DFT results

Within MVS, Bi2MgO6 (space group C2/m) is found to have an optical absorption threshold at 10 per micron of 2.483 eV, a reflectance R at λ = 589 nm of 17.04 %, a RI at 589 nm of 2.351, a 589 nm extinction coefficient of 0.326, a RI at 193 nm of 1.804 and a 193 nm extinction coefficient of 0.579.